Relaxed structures from a DFT study of the reaction N-SiHCl2* + NH2 → N-SiCl2* + NH3 (hydrogen abstraction by a radical; following N-H* + SiHCl3 → N-SiHCl2* + HCl; the grafted Si is bonded to one NH of the surface) on β-Si3N4(0001) with 6.0 NH2 and 6.0 NH per nm²

They can include metastable forms, forms that only their symmetry keeps from distorting, and reference structures, such as a clean host or a free molecule. Many lattices were held, and may come from another functional. Learned potentials proposed many of the starting structures, and made any amorphous part.

A slab (2 Cl, 47 H, 70 N and 46 Si atoms, net moment 1 μB), relaxed in r2SCAN+rVV10 with the first 60 atoms held:
165
Lattice="13.1581 0 0 -6.5791 11.3953 0 0 0 25" pbc="T T F"
H 10.907 0.976 6
H 6.859 1.361 6
H 1.971 1.461 6
H 4.328 4.775 6
H 0.28 5.159 6
H 8.55 5.26 6
H -2.251 8.573 6
H 6.859 8.958 6
H 1.971 9.058 6
H 4.546 1.866 6.36
H -0.657 2.727 6.36
H 9.268 3.005 6.359
H -2.033 5.664 6.36
H 5.922 6.525 6.36
H 2.69 6.803 6.359
H 4.546 9.463 6.36
H -0.657 10.323 6.36
H -3.89 10.602 6.359
N 8.772 0 7.197
Si 10.487 0.212 7.197
Si 7.731 1.378 7.197
Si 1.52 2.207 7.197
N -0.203 2.392 7.197
N 4.609 2.426 7.197
N 8.752 2.779 7.197
N 2.193 3.798 7.197
Si 3.908 4.011 7.197
Si 1.152 5.177 7.197
Si 8.099 6.006 7.197
N -1.97 6.225 7.197
N 6.376 6.19 7.197
N 2.173 6.577 7.197
N -4.386 7.597 7.197
Si -2.672 7.809 7.197
Si 7.731 8.975 7.197
Si 1.52 9.804 7.197
N -0.203 9.989 7.197
N 4.609 10.023 7.197
N -4.406 10.375 7.197
N 4.386 0 8.649
N 10.985 1.02 8.649
N 1.97 1.372 8.649
N 6.782 1.406 8.649
Si 5.059 1.591 8.649
Si -1.152 2.42 8.649
Si 9.251 3.586 8.649
N -2.193 3.798 8.649
N 4.406 4.818 8.649
N 0.203 5.205 8.649
N 8.549 5.171 8.649
Si -1.52 5.39 8.649
Si 5.427 6.218 8.649
Si 2.672 7.384 8.649
N 4.386 7.597 8.649
N -2.173 8.617 8.649
N 1.97 8.969 8.649
N 6.782 9.003 8.649
Si 5.059 9.188 8.649
Si -1.152 10.017 8.649
Si -3.908 11.183 8.649
Si 10.493 0.201 10.104
Si 7.738 1.391 10.103
Si 1.504 2.208 10.102
N -0.22 2.391 10.095
N 4.617 2.414 10.093
N 8.76 2.792 10.093
N 2.192 3.799 10.131
Si 3.913 3.998 10.101
Si 1.158 5.189 10.102
Si 8.087 6.008 10.102
N -1.961 6.213 10.094
N 6.362 6.19 10.093
N 2.183 6.59 10.094
N -4.385 7.598 10.13
Si -2.663 7.798 10.104
Si 7.739 8.988 10.101
Si 1.504 9.804 10.099
N -0.22 9.988 10.095
N 4.616 10.01 10.094
N -4.4 10.391 10.094
N 2.192 11.393 10.133
Si 2.676 7.399 11.549
N 4.382 0.002 11.642
N 10.989 1 11.557
N 1.951 1.378 11.556
N 6.795 1.42 11.556
Si 5.076 1.587 11.554
Si -1.164 2.406 11.558
Si 9.248 3.603 11.553
N -2.191 3.799 11.643
N 4.411 4.802 11.554
N 0.217 5.228 11.558
N 8.533 5.176 11.555
Si -1.505 5.387 11.557
Si 5.421 6.206 11.555
N 4.391 7.6 11.647
N -2.167 8.6 11.558
N 1.947 8.968 11.556
N 6.797 9.017 11.555
Si 5.08 9.188 11.555
Si -1.168 10.009 11.556
Si -3.915 11.201 11.556
N -0.154 2.422 12.936
N 4.563 2.449 12.935
N 8.758 2.726 12.932
N 6.425 6.218 12.936
N -2.019 6.251 12.937
N 2.202 6.514 12.943
N -0.161 10.035 12.935
N 4.565 10.061 12.933
N -4.406 10.324 12.938
Si 10.478 0.238 13.032
Si 7.717 1.374 13.026
Si 1.538 2.21 13.02
Si 3.902 4.02 13.016
Si 1.145 5.158 13.02
Si 8.12 6.005 13.021
Si -2.681 7.826 13.024
Si 7.725 8.96 13.02
Si 1.528 9.83 13
N 8.771 0.005 13.192
N 2.197 3.801 13.179
N -4.386 7.597 13.184
H 4.147 1.817 13.621
H 9.512 2.688 13.618
H -0.505 3.082 13.631
H -2.44 5.618 13.619
H 3.007 6.377 13.564
H 6.081 6.891 13.621
H -3.647 10.277 13.62
H -0.498 10.708 13.627
H 4.235 9.423 13.651
H 1.874 7.88 14.148
N 10.904 1.132 14.43
N 6.727 1.312 14.435
N 2.107 1.382 14.423
N 4.334 4.939 14.411
N 0.149 5.114 14.427
N 8.681 5.17 14.423
N -2.243 8.731 14.425
N 1.994 8.881 14.379
N 6.72 8.896 14.427
H 6.048 2.055 14.537
H -0.526 5.86 14.535
H 1.8 0.429 14.567
H 11.865 1.36 14.63
H 8.377 4.216 14.564
H 5.311 5.145 14.565
H -1.268 8.951 14.575
H 6.108 9.682 14.598
H 10.318 1.057 15.252
H 7.272 1.205 15.284
H 2.077 1.919 15.279
H 3.866 4.678 15.268
H 0.655 4.955 15.289
H 8.647 5.698 15.285
H -2.684 8.43 15.284
H 7.209 8.627 15.271
Si 2.167 9.25 15.995
H 3.067 10.382 16.272
Cl 0.388 9.748 16.947
Cl 2.896 7.597 16.975
N 8.885 1.315 17.081
H 8.248 0.667 17.564
H 9.507 1.647 17.829

A slab (2 Cl, 47 H, 70 N and 46 Si atoms, net moment 1 μB), relaxed in r2SCAN+rVV10 with the first 60 atoms held:
165
Lattice="13.1581 0 0 -6.5791 11.3953 0 0 0 25" pbc="T T F"
H 10.907 0.976 6
H 6.859 1.361 6
H 1.971 1.461 6
H 4.328 4.775 6
H 0.28 5.159 6
H 8.55 5.26 6
H -2.251 8.573 6
H 6.859 8.958 6
H 1.971 9.058 6
H 4.546 1.866 6.36
H -0.657 2.727 6.36
H 9.268 3.005 6.359
H -2.033 5.664 6.36
H 5.922 6.525 6.36
H 2.69 6.803 6.359
H 4.546 9.463 6.36
H -0.657 10.323 6.36
H -3.89 10.602 6.359
N 8.772 0 7.197
Si 10.487 0.212 7.197
Si 7.731 1.378 7.197
Si 1.52 2.207 7.197
N -0.203 2.392 7.197
N 4.609 2.426 7.197
N 8.752 2.779 7.197
N 2.193 3.798 7.197
Si 3.908 4.011 7.197
Si 1.152 5.177 7.197
Si 8.099 6.006 7.197
N -1.97 6.225 7.197
N 6.376 6.19 7.197
N 2.173 6.577 7.197
N -4.386 7.597 7.197
Si -2.672 7.809 7.197
Si 7.731 8.975 7.197
Si 1.52 9.804 7.197
N -0.203 9.989 7.197
N 4.609 10.023 7.197
N -4.406 10.375 7.197
N 4.386 0 8.649
N 10.985 1.02 8.649
N 1.97 1.372 8.649
N 6.782 1.406 8.649
Si 5.059 1.591 8.649
Si -1.152 2.42 8.649
Si 9.251 3.586 8.649
N -2.193 3.798 8.649
N 4.406 4.818 8.649
N 0.203 5.205 8.649
N 8.549 5.171 8.649
Si -1.52 5.39 8.649
Si 5.427 6.218 8.649
Si 2.672 7.384 8.649
N 4.386 7.597 8.649
N -2.173 8.617 8.649
N 1.97 8.969 8.649
N 6.782 9.003 8.649
Si 5.059 9.188 8.649
Si -1.152 10.017 8.649
Si -3.908 11.183 8.649
Si 10.494 0.202 10.106
Si 7.738 1.39 10.103
Si 1.504 2.208 10.102
N -0.221 2.39 10.096
N 4.618 2.414 10.095
N 8.761 2.791 10.094
N 2.192 3.799 10.133
Si 3.914 3.998 10.101
Si 1.158 5.188 10.102
Si 8.087 6.007 10.102
N -1.961 6.212 10.095
N 6.362 6.19 10.093
N 2.184 6.588 10.093
N -4.385 7.597 10.132
Si -2.664 7.798 10.103
Si 7.739 8.988 10.101
Si 1.503 9.804 10.099
N -0.22 9.989 10.094
N 4.617 10.01 10.095
N -4.4 10.391 10.095
N 2.192 11.393 10.137
Si 2.678 7.398 11.546
N 4.382 0.004 11.642
N 10.988 0.999 11.564
N 1.95 1.379 11.557
N 6.797 1.422 11.557
Si 5.078 1.588 11.556
Si -1.165 2.405 11.56
Si 9.247 3.6 11.556
N -2.192 3.798 11.647
N 4.412 4.802 11.555
N 0.217 5.229 11.559
N 8.532 5.174 11.555
Si -1.506 5.386 11.557
Si 5.422 6.205 11.554
N 4.392 7.598 11.645
N -2.167 8.601 11.557
N 1.944 8.965 11.556
N 6.798 9.018 11.556
Si 5.08 9.187 11.554
Si -1.17 10.01 11.552
Si -3.915 11.202 11.556
N -0.153 2.432 12.936
N 4.566 2.452 12.938
N 8.757 2.723 12.936
N 6.426 6.222 12.935
N -2.021 6.251 12.936
N 2.21 6.512 12.944
N -0.166 10.037 12.931
N 4.558 10.053 12.931
N -4.403 10.325 12.938
Si 10.477 0.234 13.042
Si 7.719 1.369 13.027
Si 1.539 2.212 13.02
Si 3.904 4.02 13.017
Si 1.145 5.158 13.02
Si 8.121 6.008 13.018
Si -2.679 7.827 13.023
Si 7.727 8.962 13.019
Si 1.521 9.824 12.999
N 2.198 3.802 13.18
N -4.385 7.599 13.184
N 2.188 11.393 13.199
H 3.025 6.352 13.548
H 4.152 1.819 13.624
H 9.519 2.669 13.615
H -0.494 3.107 13.622
H -2.438 5.619 13.621
H 6.087 6.906 13.614
H -3.642 10.276 13.619
H -0.505 10.715 13.616
H 4.248 9.416 13.659
H 1.923 7.847 14.101
N 10.915 1.127 14.432
N 6.717 1.303 14.422
N 2.104 1.382 14.425
N 4.334 4.945 14.409
N 0.146 5.117 14.425
N 8.679 5.174 14.422
N -2.237 8.73 14.425
N 1.952 8.852 14.373
N 6.723 8.899 14.427
H 8.377 4.217 14.549
H -0.528 5.866 14.522
H 1.798 0.427 14.555
H 11.884 1.382 14.554
H 6.057 2.05 14.581
H 5.308 5.171 14.557
H -1.261 8.949 14.57
H 6.106 9.684 14.59
H 10.443 0.946 15.316
H 7.17 1 15.273
H 2.035 1.914 15.282
H 3.862 4.704 15.269
H 0.661 4.985 15.287
H 8.617 5.706 15.28
H -2.672 8.422 15.285
H 7.227 8.657 15.272
Si 2.167 9.175 15.999
Cl 0.509 10.118 16.865
Cl 2.396 7.363 16.989
N 9.856 0.823 17.408
H 10.401 0.038 17.75
H 8.902 0.654 17.71
H 10.185 1.647 17.901

A slab (2 Cl, 44 H, 69 N and 46 Si atoms, net moment 1 μB), relaxed in r2SCAN+rVV10 with the first 60 atoms held:
161
Lattice="13.1581 0 0 -6.5791 11.3953 0 0 0 25" pbc="T T F"
H 10.907 0.976 6
H 6.859 1.361 6
H 1.971 1.461 6
H 4.328 4.775 6
H 0.28 5.159 6
H 8.55 5.26 6
H -2.251 8.573 6
H 6.859 8.958 6
H 1.971 9.058 6
H 4.546 1.866 6.36
H -0.657 2.727 6.36
H 9.268 3.005 6.359
H -2.033 5.664 6.36
H 5.922 6.525 6.36
H 2.69 6.803 6.359
H 4.546 9.463 6.36
H -0.657 10.323 6.36
H -3.89 10.602 6.359
N 8.772 0 7.197
Si 10.487 0.212 7.197
Si 7.731 1.378 7.197
Si 1.52 2.207 7.197
N -0.203 2.392 7.197
N 4.609 2.426 7.197
N 8.752 2.779 7.197
N 2.193 3.798 7.197
Si 3.908 4.011 7.197
Si 1.152 5.177 7.197
Si 8.099 6.006 7.197
N -1.97 6.225 7.197
N 6.376 6.19 7.197
N 2.173 6.577 7.197
N -4.386 7.597 7.197
Si -2.672 7.809 7.197
Si 7.731 8.975 7.197
Si 1.52 9.804 7.197
N -0.203 9.989 7.197
N 4.609 10.023 7.197
N -4.406 10.375 7.197
N 4.386 0 8.649
N 10.985 1.02 8.649
N 1.97 1.372 8.649
N 6.782 1.406 8.649
Si 5.059 1.591 8.649
Si -1.152 2.42 8.649
Si 9.251 3.586 8.649
N -2.193 3.798 8.649
N 4.406 4.818 8.649
N 0.203 5.205 8.649
N 8.549 5.171 8.649
Si -1.52 5.39 8.649
Si 5.427 6.218 8.649
Si 2.672 7.384 8.649
N 4.386 7.597 8.649
N -2.173 8.617 8.649
N 1.97 8.969 8.649
N 6.782 9.003 8.649
Si 5.059 9.188 8.649
Si -1.152 10.017 8.649
Si -3.908 11.183 8.649
Si 10.493 0.202 10.103
Si 7.738 1.391 10.104
Si 1.504 2.207 10.103
N -0.221 2.39 10.096
N 4.619 2.414 10.095
N 8.761 2.791 10.094
N 2.192 3.798 10.131
Si 3.914 3.998 10.102
Si 1.158 5.188 10.102
Si 8.087 6.007 10.102
N -1.961 6.212 10.094
N 6.362 6.189 10.093
N 2.183 6.589 10.093
N -4.385 7.597 10.131
Si -2.664 7.797 10.103
Si 7.741 8.987 10.101
Si 1.504 9.804 10.098
N -0.22 9.988 10.094
N 4.617 10.011 10.094
N -4.399 10.391 10.095
N 2.192 11.393 10.137
Si 2.676 7.397 11.55
N 4.383 0.002 11.644
N 10.987 1.003 11.56
N 1.949 1.377 11.557
N 6.798 1.418 11.557
Si 5.079 1.587 11.556
Si -1.164 2.409 11.559
Si 9.247 3.602 11.556
N -2.192 3.8 11.646
N 4.41 4.802 11.554
N 0.217 5.228 11.558
N 8.532 5.175 11.556
Si -1.505 5.388 11.557
Si 5.421 6.204 11.555
N 4.392 7.597 11.645
N -2.169 8.6 11.556
N 1.947 8.967 11.554
N 6.799 9.016 11.555
Si 5.082 9.184 11.55
Si -1.17 10.007 11.552
Si -3.915 11.201 11.557
N -0.158 2.426 12.939
N 4.564 2.452 12.935
N 8.756 2.723 12.935
N 6.425 6.219 12.935
N -2.017 6.253 12.937
N 2.203 6.515 12.944
N -0.164 10.026 12.931
N 4.563 10.054 12.926
N -4.405 10.324 12.939
Si 10.477 0.231 13.027
Si 7.718 1.37 13.031
Si 1.537 2.211 13.021
Si 3.9 4.02 13.017
Si 1.145 5.161 13.021
Si 8.12 6.007 13.021
Si -2.679 7.827 13.025
Si 7.726 8.961 13.021
Si 1.523 9.82 12.997
N 2.195 3.801 13.178
N -4.385 7.598 13.184
N 2.19 11.393 13.201
H 4.154 1.82 13.623
H 9.502 2.692 13.63
H -0.497 3.105 13.622
H -2.43 5.62 13.623
H 3.01 6.373 13.562
H 6.083 6.896 13.618
H 4.248 9.415 13.65
H -3.646 10.277 13.62
H -0.507 10.699 13.619
H 1.918 7.887 14.22
N 10.92 1.125 14.432
N 6.717 1.303 14.422
N 2.102 1.38 14.424
N 4.33 4.941 14.411
N 0.148 5.108 14.426
N 8.679 5.175 14.425
N -2.242 8.73 14.428
N 1.976 8.9 14.398
N 6.721 8.895 14.427
H 1.8 0.425 14.556
H 11.9 1.341 14.558
H 6.047 2.039 14.587
H 8.361 4.227 14.574
H 5.304 5.16 14.565
H -0.52 5.856 14.552
H -1.265 8.937 14.588
H 6.107 9.679 14.605
H 10.498 0.792 15.291
H 7.124 0.947 15.275
H 2.044 1.91 15.284
H 3.86 4.689 15.27
H 0.648 4.916 15.286
H 8.647 5.714 15.281
H -2.698 8.437 15.282
H 7.205 8.619 15.272
Si 2.386 9.42 15.939
Cl 2.98 7.771 17.032
Cl 0.797 10.294 16.965

A slab (2 Cl, 44 H, 69 N and 46 Si atoms, net moment 1 μB), relaxed in r2SCAN+rVV10 with the first 60 atoms held:
161
Lattice="13.1581 0 0 -6.5791 11.3953 0 0 0 25" pbc="T T F"
H 10.907 0.976 6
H 6.859 1.361 6
H 1.971 1.461 6
H 4.328 4.775 6
H 0.28 5.159 6
H 8.55 5.26 6
H -2.251 8.573 6
H 6.859 8.958 6
H 1.971 9.058 6
H 4.546 1.866 6.36
H -0.657 2.727 6.36
H 9.268 3.005 6.359
H -2.033 5.664 6.36
H 5.922 6.525 6.36
H 2.69 6.803 6.359
H 4.546 9.463 6.36
H -0.657 10.323 6.36
H -3.89 10.602 6.359
N 8.772 0 7.197
Si 10.487 0.212 7.197
Si 7.731 1.378 7.197
Si 1.52 2.207 7.197
N -0.203 2.392 7.197
N 4.609 2.426 7.197
N 8.752 2.779 7.197
N 2.193 3.798 7.197
Si 3.908 4.011 7.197
Si 1.152 5.177 7.197
Si 8.099 6.006 7.197
N -1.97 6.225 7.197
N 6.376 6.19 7.197
N 2.173 6.577 7.197
N -4.386 7.597 7.197
Si -2.672 7.809 7.197
Si 7.731 8.975 7.197
Si 1.52 9.804 7.197
N -0.203 9.989 7.197
N 4.609 10.023 7.197
N -4.406 10.375 7.197
N 4.386 0 8.649
N 10.985 1.02 8.649
N 1.97 1.372 8.649
N 6.782 1.406 8.649
Si 5.059 1.591 8.649
Si -1.152 2.42 8.649
Si 9.251 3.586 8.649
N -2.193 3.798 8.649
N 4.406 4.818 8.649
N 0.203 5.205 8.649
N 8.549 5.171 8.649
Si -1.52 5.39 8.649
Si 5.427 6.218 8.649
Si 2.672 7.384 8.649
N 4.386 7.597 8.649
N -2.173 8.617 8.649
N 1.97 8.969 8.649
N 6.782 9.003 8.649
Si 5.059 9.188 8.649
Si -1.152 10.017 8.649
Si -3.908 11.183 8.649
Si 10.493 0.201 10.103
Si 7.738 1.39 10.103
Si 1.505 2.208 10.102
N -0.22 2.392 10.095
N 4.617 2.414 10.094
N 8.761 2.791 10.095
N 2.192 3.799 10.132
Si 3.914 3.998 10.101
Si 1.158 5.188 10.102
Si 8.088 6.007 10.102
N -1.961 6.212 10.094
N 6.362 6.189 10.093
N 2.184 6.588 10.092
N -4.385 7.598 10.132
Si -2.664 7.798 10.103
Si 7.739 8.988 10.102
Si 1.504 9.803 10.1
N -0.219 9.988 10.094
N 4.616 10.009 10.096
N -4.4 10.391 10.095
N 2.193 11.393 10.135
Si 2.679 7.395 11.546
N 4.382 0.004 11.642
N 10.992 1 11.558
N 1.949 1.379 11.557
N 6.795 1.422 11.556
Si 5.077 1.588 11.555
Si -1.163 2.408 11.558
Si 9.247 3.603 11.556
N -2.192 3.799 11.646
N 4.413 4.8 11.555
N 0.218 5.23 11.559
N 8.533 5.176 11.556
Si -1.505 5.387 11.557
Si 5.423 6.203 11.555
N 4.393 7.595 11.644
N -2.167 8.6 11.557
N 1.945 8.963 11.557
N 6.797 9.019 11.557
Si 5.079 9.184 11.555
Si -1.17 10.01 11.552
Si -3.916 11.202 11.557
N -0.155 2.429 12.937
N 4.568 2.449 12.94
N 8.755 2.727 12.938
N 6.426 6.22 12.936
N -2.02 6.251 12.937
N 2.211 6.513 12.944
N -0.166 10.041 12.93
N 4.552 10.048 12.933
N -4.404 10.325 12.939
Si 10.476 0.231 13.026
Si 7.72 1.371 13.024
Si 1.538 2.213 13.021
Si 3.905 4.018 13.018
Si 1.147 5.16 13.021
Si 8.12 6.008 13.021
Si -2.68 7.826 13.023
Si 7.726 8.962 13.022
Si 1.523 9.83 12.997
N 8.77 0.003 13.177
N 2.198 3.802 13.178
N -4.386 7.599 13.184
H 4.147 1.817 13.623
H 9.51 2.681 13.624
H -0.497 3.103 13.624
H -2.441 5.618 13.619
H 3.023 6.357 13.553
H 6.085 6.901 13.617
H -3.647 10.282 13.623
H -0.503 10.728 13.607
H 4.229 9.417 13.663
H 1.916 7.878 14.097
N 10.915 1.129 14.426
N 6.73 1.285 14.432
N 2.104 1.383 14.425
N 4.332 4.942 14.411
N 0.149 5.115 14.423
N 8.682 5.177 14.425
N -2.239 8.726 14.426
N 1.969 8.877 14.39
N 6.722 8.895 14.428
H -0.535 5.854 14.528
H 1.794 0.431 14.563
H 11.893 1.347 14.558
H 6.057 2.022 14.588
H 8.375 4.224 14.565
H 5.306 5.162 14.564
H -1.261 8.944 14.567
H 6.1 9.674 14.598
H 10.482 0.807 15.282
H 7.224 1.039 15.281
H 2.048 1.919 15.282
H 3.861 4.689 15.269
H 0.65 4.959 15.289
H 8.636 5.711 15.283
H -2.668 8.411 15.286
H 7.211 8.634 15.274
Si 1.513 9.063 16.003
Cl 2.352 10.763 16.863
Cl 2.184 7.41 17.06

A slab (2 Cl, 44 H, 69 N and 46 Si atoms, net moment 1 μB), relaxed in r2SCAN+rVV10 with the first 60 atoms held:
161
Lattice="13.1581 0 0 -6.5791 11.3953 0 0 0 25" pbc="T T F"
H 10.907 0.976 6
H 6.859 1.361 6
H 1.971 1.461 6
H 4.328 4.775 6
H 0.28 5.159 6
H 8.55 5.26 6
H -2.251 8.573 6
H 6.859 8.958 6
H 1.971 9.058 6
H 4.546 1.866 6.36
H -0.657 2.727 6.36
H 9.268 3.005 6.359
H -2.033 5.664 6.36
H 5.922 6.525 6.36
H 2.69 6.803 6.359
H 4.546 9.463 6.36
H -0.657 10.323 6.36
H -3.89 10.602 6.359
N 8.772 0 7.197
Si 10.487 0.212 7.197
Si 7.731 1.378 7.197
Si 1.52 2.207 7.197
N -0.203 2.392 7.197
N 4.609 2.426 7.197
N 8.752 2.779 7.197
N 2.193 3.798 7.197
Si 3.908 4.011 7.197
Si 1.152 5.177 7.197
Si 8.099 6.006 7.197
N -1.97 6.225 7.197
N 6.376 6.19 7.197
N 2.173 6.577 7.197
N -4.386 7.597 7.197
Si -2.672 7.809 7.197
Si 7.731 8.975 7.197
Si 1.52 9.804 7.197
N -0.203 9.989 7.197
N 4.609 10.023 7.197
N -4.406 10.375 7.197
N 4.386 0 8.649
N 10.985 1.02 8.649
N 1.97 1.372 8.649
N 6.782 1.406 8.649
Si 5.059 1.591 8.649
Si -1.152 2.42 8.649
Si 9.251 3.586 8.649
N -2.193 3.798 8.649
N 4.406 4.818 8.649
N 0.203 5.205 8.649
N 8.549 5.171 8.649
Si -1.52 5.39 8.649
Si 5.427 6.218 8.649
Si 2.672 7.384 8.649
N 4.386 7.597 8.649
N -2.173 8.617 8.649
N 1.97 8.969 8.649
N 6.782 9.003 8.649
Si 5.059 9.188 8.649
Si -1.152 10.017 8.649
Si -3.908 11.183 8.649
Si 10.492 0.201 10.103
Si 7.738 1.391 10.103
Si 1.504 2.208 10.103
N -0.221 2.39 10.096
N 4.619 2.414 10.094
N 8.76 2.791 10.094
N 2.192 3.799 10.131
Si 3.913 3.998 10.101
Si 1.158 5.188 10.103
Si 8.087 6.006 10.102
N -1.962 6.212 10.094
N 6.361 6.19 10.093
N 2.182 6.59 10.094
N -4.385 7.597 10.131
Si -2.664 7.797 10.102
Si 7.74 8.987 10.101
Si 1.503 9.803 10.1
N -0.22 9.988 10.094
N 4.617 10.011 10.095
N -4.4 10.391 10.094
N 2.192 11.393 10.136
Si 2.675 7.398 11.55
N 4.381 0.004 11.64
N 10.985 1.002 11.56
N 1.948 1.378 11.557
N 6.797 1.419 11.557
Si 5.078 1.588 11.556
Si -1.165 2.407 11.559
Si 9.246 3.601 11.555
N -2.193 3.798 11.646
N 4.409 4.803 11.554
N 0.216 5.226 11.558
N 8.532 5.174 11.555
Si -1.506 5.386 11.556
Si 5.42 6.204 11.555
N 4.391 7.598 11.647
N -2.169 8.6 11.556
N 1.945 8.968 11.558
N 6.798 9.015 11.556
Si 5.081 9.185 11.552
Si -1.172 10.01 11.55
Si -3.916 11.202 11.556
N -0.158 2.423 12.939
N 4.565 2.454 12.935
N 8.754 2.722 12.934
N 6.426 6.22 12.935
N -2.02 6.252 12.935
N 2.2 6.514 12.944
N -0.167 10.037 12.928
N 4.567 10.057 12.93
N -4.405 10.325 12.938
Si 10.476 0.231 13.028
Si 7.717 1.368 13.03
Si 1.537 2.21 13.022
Si 3.9 4.022 13.017
Si 1.142 5.158 13.021
Si 8.12 6.007 13.02
Si -2.68 7.826 13.023
Si 7.726 8.961 13.021
Si 1.518 9.823 13.004
N 2.194 3.801 13.178
N -4.385 7.598 13.183
N 2.191 11.392 13.202
H 4.159 1.821 13.626
H 9.504 2.69 13.626
H -0.502 3.093 13.629
H -2.432 5.619 13.622
H 3.006 6.374 13.563
H 6.082 6.895 13.619
H -3.647 10.28 13.621
H -0.51 10.708 13.617
H 4.285 9.423 13.67
H 1.849 7.865 14.16
N 10.913 1.127 14.433
N 6.717 1.3 14.423
N 2.103 1.381 14.425
N 4.33 4.945 14.41
N 0.146 5.112 14.427
N 8.678 5.174 14.424
N -2.234 8.728 14.424
N 1.922 8.87 14.398
N 6.727 8.893 14.432
H -0.521 5.866 14.537
H 1.796 0.428 14.564
H 11.89 1.336 14.585
H 6.058 2.045 14.591
H 8.361 4.225 14.568
H 5.306 5.158 14.563
H -1.254 8.933 14.565
H 6.122 9.679 14.627
H 10.445 0.856 15.288
H 7.149 0.961 15.273
H 2.055 1.916 15.283
H 3.858 4.7 15.269
H 0.659 4.961 15.287
H 8.639 5.71 15.281
H -2.669 8.421 15.285
H 7.223 8.611 15.269
Si 2.468 9.221 15.945
Cl 2.517 7.444 17.01
Cl 1.22 10.528 16.984
